Calculated properties

formula & symmetry & case & functional & remark & result \\
\hline
CuScSiS4 & I-4, #82 & - & HSE06 & - & computed band gap 2.83 eV \\
RbBC7 & Ama2, #40 & - & r²SCAN+rVV10 & - & bulk modulus B0 105 GPa \\
Ta2ON2 & P-4m2, #115 & - & r2SCAN & - & mass per unit volume 13.27 g cm⁻³; ΔE vs. competing phases 117 meV/atom; atomization energy per atom 7.40 eV/atom; electronic density of states at the Fermi level N(EF) 0.16 per eV per atom \\
ScCoNi4 & F-43m, #216 & - & r2SCAN & - & maximum on-site magnetic moment 1.89 μ_B; saturation magnetisation μ_0M_s 0.52 T; Fermi-level spin polarization magnitude 72 %; FM stabilisation energy against the most favourable competing order 88 meV per magnetic atom \\
KSrTiRuO6 & Pmmm, #47 & (101) slab & r2SCAN & may be polar & surface energy 1.86 J/m² \\
YCrCoSi2 & P4/nmm, #129 & - & r2SCAN & - & bulk modulus B0 126 GPa \\
Cu2Ge2Te3 & P-1 & - & r²SCAN+rVV10 & - & mass per unit volume 6.02 g cm⁻³; ΔE vs. competing phases 14 meV/atom; atomization energy per atom 3.50 eV/atom; electronic density of states at the Fermi level N(EF) 0.30 per eV per atom \\
LiMgH3 & Pmma & - & r2SCAN & - & ΔEf -0.32 eV/atom \\
KSr2Be2(BC4O12)(CO3)2 & C2 & - & r2SCAN & - & atomic volume 11.5 Å^3/atom \\
CaIr5Si3 & P6_3/m, #176 & - & r2SCAN & - & atomic volume 15.1 Å^3/atom \\
HfVZn2 & R3m, #160 & - & r2SCAN & - & maximum on-site magnetic moment 1.95 μ_B; saturation magnetisation μ_0M_s 0.00 T; Fermi-level spin polarization magnitude 0.00 % \\
SrCaScRuO6 & P2_1, #4 & - & HSE06 & - & computed band gap 2.18 eV \\
NbMoFeRu3ZnSn & P4/nmm, #129 & - & PBEsol & - & atomic volume 14.3 Å^3/atom \\
NaFeAlH6 & P312, #149 & (0001) slab, ISPIN = 1 & r2SCAN & - & surface energy 0.47 J/m² \\
PtVSbS6 & P2_1/m, #11 & - & r²SCAN+rVV10 & - & ΔEf -0.48 eV/atom \\
V4Rh & C2/m, #12 & (201) slab & r2SCAN & - & surface energy 3.05 J/m² \\
Ga2B3 & Cmmm, #65 & - & r2SCAN & - & ΔEf 0.30 eV/atom \\
Fe4SI6 & C2 & - & r²SCAN+U+rVV10 & - & net magnetic moment per magnetic atom with unconstrained spin directions 0.00 μ_B \\
La3Co2C3 & Pm & - & r2SCAN & - & net magnetization 0.00 μB per atom \\
zinc-blende HgSe & F-43m & - & G₀W₀@HSE06 with spin-orbit coupling & - & signed inversion gap at the G0W0 level (negative when bands are inverted) -0.32 eV; G0W0 class margin 0.32 eV; persistent inversion energy in the single-shot GW approximation 0.00 eV \\
MnGeO4 & Pmn21 & - & r²SCAN+U & - & ΔEf -1.88 eV/atom \\
CsRb2Ag3Bi2 & R-3m & (0001) surface & r2SCAN & - & surface energy 0.20 J/m² \\
AlHfO2(BO3) & C2/c, #15 & - & r2SCAN & - & atomic volume 9.6 Å^3/atom \\
Fe2VS4 & P-3m1, #164 & - & r2SCAN & - & maximum on-site magnetic moment 3.31 μ_B; saturation magnetisation μ_0M_s 0.00 T; Fermi-level spin polarization magnitude 0.00 % \\
HfZrWAu & P4/nmm & - & r2SCAN & - & shear modulus G 48 GPa; Young modulus 131 GPa \\
CsVF3 & P6_3/mmc, #194 & - & r²SCAN+U & - & atomic volume 18.4 Å^3/atom \\
Mg3SeO6 & R-3, #148 & - & HSE06 & - & computed minimum direct energy gap 4.88 eV \\
Na3BO3 (sodium orthoborate) & Cmcm, #63 & - & r2SCAN & - & net magnetization 0.00 μB per atom \\
Li5MgNi2ScIrO10 & C2, #5 & (151) slab & r2SCAN & - & surface energy 1.05 J/m² \\
Fe2Pd3CuAl6 & P4/mmm, #123 & - & r2SCAN & - & ΔEf -0.56 eV/atom \\
ZnZrO3 & C2/m & - & r2SCAN & - & mass per unit volume 5.42 g cm⁻³; ΔE vs. competing phases 81 meV/atom; atomization energy per atom 5.96 eV/atom \\
Fe2HfSe4 & C2/m, #12 & - & r²SCAN+rVV10 & - & mass per unit volume 6.30 g cm⁻³; ΔE vs. competing phases 75 meV/atom; atomization energy per atom 4.71 eV/atom \\